With r2SCAN, we obtain for Bi₃Ba₄LiO₁₂ [Im-3m, No. 229] a mean electron mass of 0.31 m_e.

With r2SCAN, we obtain for MgCd4S3Te2 [Cm] a mean electron mass of 0.15 m_e.